First-principles data

We ran transition-state theory on HSE06-D3(BJ)//r2SCAN+rVV10 on the reaction AlMe3 → AlC2H6* + CH3* (AlMe3 = trimethylaluminium) on amorphous SiO2 with 4.1 OH per nm² (1.45 nm² cell, gas at 10 Pa) (remark: r2SCAN+rVV10 missed its lab check on sticking probabilities; one patch of a glass that a learned potential made; the slab has a lower form; with estimated vibrations) and found that its decadic logarithm of the rate coefficient in s⁻¹ for reaction out of the adsorbed state at 250 °C is -13.5.